First-principles data

PET-MAD-S 1.6 (machine-learned potential) predicts that ZnSnP14 (Pnma) (-1.5% uniaxial strain along [010]) has a volume of 21.2 Å³/atom. LDA gives ordered Cd0.25Mg0.5Zn0.25Te (Pmm2) a mean electron effective mass of 0.12 m_e.